We ran PBEsol on r²SCAN geometries on an added B atom in a-Ti₄₇N₃₃O₂₀ (initial guess: largest voids, structure relaxed, mean across sites) (remark: the same calculation in r2SCAN missed its lab check; a learned potential made the glass; some hops don't start from their lowest state; single hops understate the barrier to diffusion) and found that its smallest single-jump activation barrier is 1.03 eV and its saddle-point solution energy of the lowest-barrier hop vs. bulk B is 1.70 eV.
We ran RPBE on r²SCAN geometries on an added Au atom in a-Ta₄₀W₃₅Si₂₅ (initial guess: largest voids, structure relaxed, mean across sites) (remark: the same calculation in r2SCAN missed its lab check; a learned potential made the glass; other atoms move most in some hops; the glass settled further at some sites; single hops understate the barrier to diffusion) and found that its smallest single-jump activation barrier is 1.09 eV and its saddle-point solution energy of the lowest-barrier hop vs. bulk Au is 2.31 eV.
When an added Nb atom in a-W₃₉Si₂₃N₃₈ (initial guess: largest voids, structure relaxed, mean across sites) is calculated with PBEsol on r²SCAN geometries (remark: the same calculation in r2SCAN missed its lab check; a learned potential made the glass; the glass settled further at some sites; other atoms move most in some hops; single hops understate the barrier to diffusion), the smallest single-jump activation barrier is 1.84 eV.
We ran PBEsol on r²SCAN geometries on an added Si atom in a-Ta₄N₅ (initial guess: largest voids, structure relaxed, mean across sites) (remark: the same calculation in r2SCAN missed its lab check; a learned potential made the glass; single hops understate the barrier to diffusion) and found that its smallest single-jump activation barrier is 0.92 eV.
We ran RPBE on r²SCAN geometries on an added K atom in a-Ru₈₀P₂₀ (initial guess: largest voids, structure relaxed, mean across sites) (remark: the same calculation in r2SCAN missed its lab check; a learned potential made the glass; a lower path may be missing; single hops understate the barrier to diffusion) and found that its smallest single-jump activation barrier is 1.80 eV.
We ran PBEsol on r²SCAN geometries on an added Sb atom in a-W₆₄B₂₀N₁₆ (initial guess: largest voids, structure relaxed, mean across sites) (remark: the same calculation in r2SCAN missed its lab check; a learned potential made the glass; the glass settled further at some sites; other atoms move most in some hops; single hops understate the barrier to diffusion) and found that its smallest single-jump activation barrier is 2.45 eV and its saddle-point solution energy of the lowest-barrier hop vs. bulk Sb is 4.49 eV.
We ran RPBE on r²SCAN geometries on an extra In atom in amorphous W39Si23N38 (relaxed from the largest voids, mean over sites) (remark: the same calculation in r2SCAN missed its lab check; a learned potential made the glass; other atoms move most in some hops; single hops understate the barrier to diffusion) and found that its smallest single-jump activation barrier is 2.33 eV and its saddle-point solution energy of the lowest-barrier hop vs. bulk In is 3.35 eV.
We ran r2SCAN on an added Pd atom in a-TiSi (initial guess: largest voids, structure relaxed, mean across sites) (remark: this method missed its lab check; a learned potential made the glass; single hops understate the barrier to diffusion) and found that its smallest single-jump activation barrier is 1.25 eV and its saddle-point solution energy of the lowest-barrier hop vs. bulk Pd is 0.53 eV.
We ran PBEsol on r²SCAN geometries on an added Sb atom in a-Zr₄₁Si₁₁N₄₈ (initial guess: largest voids, structure relaxed, mean across sites) (remark: the same calculation in r2SCAN missed its lab check; a learned potential made the glass; single hops understate the barrier to diffusion) and found that its smallest single-jump activation barrier is 1.32 eV and its saddle-point solution energy of the lowest-barrier hop vs. bulk Sb is 1.81 eV.
When an added Li atom in a-Hf₄₁Si₁₁N₄₈ (initial guess: largest voids, structure relaxed, mean across sites) is calculated with RPBE on r²SCAN geometries (remark: the same calculation in r2SCAN missed its lab check; a learned potential made the glass; single hops understate the barrier to diffusion), the smallest single-jump activation barrier is 1.22 eV and the saddle-point solution energy of the lowest-barrier hop vs. bulk Li is 0.92 eV.
When an extra Re atom in amorphous Ru80P20 (relaxed from the largest voids, mean over sites) is calculated with r2SCAN (remark: this method missed its lab check; a learned potential made the glass; single hops understate the barrier to diffusion), the smallest single-jump activation barrier is 1.22 eV.
We ran PBEsol on r²SCAN geometries on an extra Y atom in amorphous ZrB2 (relaxed from the largest voids, mean over sites) (remark: the same calculation in r2SCAN missed its lab check; a learned potential made the glass; the glass settled further at some sites; single hops understate the barrier to diffusion) and found that its smallest single-jump activation barrier is 2.64 eV and its saddle-point solution energy of the lowest-barrier hop vs. bulk Y is 3.91 eV.